| Crystal | Space group | Case | Functional | Remark | Result | measured |
|---|---|---|---|---|---|---|
| Ag₂CuPO₄ | P1 | under uniaxial strain of -1.6% in the [001] direction | BEEF-vdW | - | computed Eg (direct) 1.013 eV | - |
| NaCuZrO3 | Cmcm | - | DFT-HSE06 | - | computed Eg (direct) 4.107 eV | - |
| Ge₂Sb₄SeTe₇ | Pm | under +1.12% shear between [010] and [001] | B3LYP | doubtful | computed Eg (direct) 0.834 eV | - |
| Sr₃PbH₂ | Cmcm | - | ωB97X | - | computed Eg (direct) 3.861 eV | - |
| ZrVO4 | P2/c | spins alternating (001) planes | DFT-HSE06 | - | computed Eg (direct) 2.812 eV; highest spin magnetic moment among all atomic sites 0.973 μB | - |
| Pb₂Zn₃S₅ | R3m | - | DFT-HSE06 | - | computed Eg (direct) 1.820 eV | - |
| XeF₄ | I4/m | under 4 GPa | DD-r²SCANH | - | computed Eg (direct) 7.103 eV | - |
| Sr₃Bi₂S₆ | R3̄m | in the Sr₃Bi₂Se₆ lattice | HSE06+D3 | doubtful: a control may not isolate what it is meant to, or may not be quite as described | computed Eg (direct) 2.276 eV | - |
| Lu₄Te₃S₄ | C2/m | - | SCAN | - | computed Eg (direct) 1.640 eV | - |
| Cs₂GeClBr₃ | Immm | - | vdW-DF-C09 | - | computed Eg (direct) 1.395 eV | - |
| Cd₄Pb₃S₆Se | R3m | in the Cd₄Hg₃S₆Se lattice | DFT-HSE06 | - | computed Eg (direct) 1.751 eV | - |
| Ga5H9 | I4mm | at 1 GPa | HSEsol | - | computed Eg (direct) 3.137 eV; median ħω of optical transitions 5.987 eV | - |
| CH4N2Te | Pnma | - | r²SCAN+D3(BJ) | - | computed Eg (direct) 3.013 eV | - |
| MoSSe | - | sheet | HSE06@PBE | - | computed Eg (direct) 2.028 eV | - |
| Na₂PtS₂ | Immm | under uniaxial strain of +0.8% in the [010] direction | DFT-PBEsol | - | computed Eg (direct) 1.458 eV | - |
| Pb₃Si₂O₇ | R3̄c | - | DFT-PBEsol | - | computed Eg (direct) 2.462 eV | - |
| PdS₂Br₆ | P1̄ | - | B1WC | - | computed Eg (direct) 2.294 eV | - |
| HfZrTiSe₆ | Cm | under uniaxial strain of +2% in the [100] direction | HSE06+D3 | - | computed Eg (direct) 0.944 eV; E_strained − E_unstrained 3.298 meV/atom; stress along the uniaxial loading direction (positive for tension) 2.222 GPa | - |
| ZnS | P3m1 | - | SCAN0 | - | computed Eg (direct) 4.369 eV | ZnS (sphalerite, F-43m): band gap 3.6 eV (at Γ) |
| Mg₂ZnS₂Te | Cmc2₁ | - | DFT-HSE06 | - | computed Eg (direct) 3.479 eV | - |
| Li6Pb4TaNbN8 | C2 | - | LC-ωPBE | - | computed Eg (direct) 7.218 eV; median ħω of optical transitions 10.48 eV | - |
| Ba3La3LuO9 | R3 | - | DFT-r2SCAN | - | computed Eg (direct) 3.449 eV | - |
| Ga₅N₃O₃ | Pmm2 | - | DFT-PBEsol | - | computed Eg (direct) 1.586 eV | - |
| YScTaNbO8 | P2 | +1% uniaxial strain along [100] | DFT-r2SCAN | - | computed Eg (direct) 4.352 eV | - |